r2SCAN+rVV10 run on otherwise H-covered Si(001)-2×1, band of the scissor of BH2 bonded to two Si (one mode per cell) at the reacting site after the step B2H6(g) → BH3* + BH3(g) (at the two atoms of one dimer (bare Si and bare Si)), 2.4 nm² cell (remark: not checked against measurements; this method's intensities are noisy on Si and Ge, and weak ones by twofold or more; the product may have lower forms) finished: IR intensity per cell from the dynamic dipole normal to the surface = 10 km/mol
DFT (PBEsol) run on β-Si3N4(0001) with 6.0 NH2/nm² and 6.0 NH/nm², band of the Si-N stretch of NH2 bonded to Si (mixed with the motion of the slab's own bonds; one mode per cell) at the reacting site before the step N-H* + SiMe3Cl → N-SiMe3* + HCl, in-plane cell area of 1.5 nm² (remark: not checked against measurements) finished: IR intensity per cell from the dynamic dipole normal to the surface = 18 km/mol
rev-vdW-DF2 run on amorphous SiO2 surface with 4.1 OH groups per nm², band of the Si-H stretch of SiH2 bonded to I and O (2 modes per cell) at the reacting site after the step O-H* + SiH2I2 → O-SiH2I* + HI, in-plane cell area of 1.5 nm² (remark: not checked against measurements; one small patch, and a learned potential made the glass; the product may have lower forms) finished: IR intensity per cell from the dynamic dipole normal to the surface = 39 km/mol
r2SCAN+rVV10 run on AlN(10-10) slab with a single H adsorbed on every top-layer N and a single OH on every top-layer Al, band of the bend of NH bonded to three Al (10 modes per cell), in-plane cell area of 0.9 nm² (remark: not checked against measurements) finished: IR intensity per cell from the dynamic dipole normal to the surface = 22 km/mol